| Formula | Theory | Average volume per atom [Å³ per atom] |
|---|---|---|
| pyrite-type magnesium peroxide | HSE06 | 9.4 |